First-principles data

HISS run on monoclinic hafnium oxide (#14), N_i–H_i, total magnetic moment 0 μB for q = 0 and 1 μB for q = -1 (remark: a lower electronic state was found; one charge is never the lowest (negative U); the host also self-traps holes; such values missed their lab check) finished: free-to-bound emission linewidth at 0 K (hole capture in charge state -1) = 0.65 eV